AgPa3N4Se2 (R3m) / DFT (r2SCAN) / bulk modulus B<sub>0</sub> 124 GPa